DFT results

r²SCAN on HSE06 geometries gives the Mn–O complex (Mn_Ga–O_N) in wurtzite GaN (charge +1, spin 2, about Cs symmetry, nucleus: Ga with 4 N at 1.94 to 1.97 Å, 3.18 Å from the atom with the most spin, mean of 2 alike) (remark: the isotropic part lacks core polarization; in a test radical the isotropic part was over 25% off the all-electron value) a ⁶⁹Ga isotropic hyperfine coupling of 19.9 MHz and an anisotropic part (A∥ − a_iso)/2 of the ⁶⁹Ga hyperfine interaction of 1.31 MHz.
DD-PBE0 on HSE06 geometries gives the B–H complex (B_Ga–Hᵢ) in zinc-blende AsGa (charge 0, spin 1/2, about C3v symmetry, nucleus: Ga with 4 As at 2.45 Å, 6.59 Å from the atom with the most spin, mean of 3 alike) (remark: the isotropic part lacks core polarization) a ⁶⁹Ga isotropic hyperfine coupling of 27.2 MHz and an anisotropic part (A∥ − a_iso)/2 of the ⁶⁹Ga hyperfine interaction of 1.21 MHz.
HSE06 gives the Si–Te complex (Si_Ga–Te_P) in zinc-blende GaP (charge +1, spin 1/2, about C3v symmetry, nucleus: Ga with 4 P at 2.36 to 2.37 Å, 7.74 Å from the atom with the most spin, mean of 6 alike) (remark: this charge is never the stable one; rough, as it's sensitive to the k-mesh; the isotropic part lacks core polarization) a ⁶⁹Ga isotropic hyperfine coupling of 13.8 MHz and an anisotropic part (A∥ − a_iso)/2 of the ⁶⁹Ga hyperfine interaction of 0.51 MHz.
PBEsol on HSE06 geometries predicts that the Ga–La complex (Ga_Al–La_Al) in α-Al₂O₃ (space group R3̄c) (charge +2, spin 1, about C1 symmetry, nucleus: Ga with 5 O at 1.82 to 2.13 Å, part of the defect, 2.37 Å from the atom with the most spin) (remark: the isotropic part lacks core polarization) has a ⁶⁹Ga isotropic hyperfine coupling of -13.3 MHz and an anisotropic part (A∥ − a_iso)/2 of the ⁶⁹Ga hyperfine interaction of -0.34 MHz.
PBEsol on HSE06 geometries predicts that Ag on Ga's site in beta-Ga2O3 (space group C2/m) (charge -1, spin 1/2, on the Ga site with 6 O at a mean 2.00 Å, about C1 symmetry, nucleus: Ga with 6 O at 1.95 to 2.10 Å, 3.14 Å from the atom with the most spin) (remark: the isotropic part lacks core polarization) has a ⁶⁹Ga isotropic hyperfine coupling of -20.7 MHz and an anisotropic part (A∥ − a_iso)/2 of the ⁶⁹Ga hyperfine interaction of -0.33 MHz.
DD-PBE0 on HSE06 geometries gives Ga substituting for P (Ga_P) in zinc-blende InP (space group F4̄3m) (charge -1, spin 1/2, about C1 symmetry, nucleus: Ga with 4 In at 2.52 to 2.68 Å, part of the defect and with the most spin) (remark: the isotropic part lacks core polarization) a ⁶⁹Ga isotropic hyperfine coupling of -46.6 MHz and an anisotropic part (A∥ − a_iso)/2 of the ⁶⁹Ga hyperfine interaction of 80.0 MHz.
PBEsol on HSE06 geometries predicts that the Cl–Ga complex (Cl_O–Ga_Zr) in baddeleyite (O₂Zr) (charge -1, spin 1/2, on the O site with 3 Zr at a mean 2.09 Å, about C1 symmetry, nucleus: Ga with 5 O at 1.90 to 2.11 Å and 1 Cl at 2.34 Å, part of the defect, 4.63 Å from the atom with the most spin) (remark: this charge is never the stable one; the isotropic part lacks core polarization) has a ⁶⁹Ga isotropic hyperfine coupling of 7.78 MHz and an anisotropic part (A∥ − a_iso)/2 of the ⁶⁹Ga hyperfine interaction of -0.10 MHz.
PBEsol on HSE06 geometries gives the Hf–Zn complex (Hf_In–Zn_Ga) in monoclinic GaInO₄Zn (space group P2/m) (Ga and Zn ordered in rows, charge +1, spin 1/2, on the In site with 6 O at a mean 2.19 Å, about Cs symmetry, nucleus: Ga with 5 O at 1.88 to 1.99 Å, 1.94 Å from the atom with the most spin) (remark: not a gapped ground state in this method; the isotropic part lacks core polarization) a ⁶⁹Ga isotropic hyperfine coupling of -46.8 MHz and an anisotropic part (A∥ − a_iso)/2 of the ⁶⁹Ga hyperfine interaction of 0.25 MHz.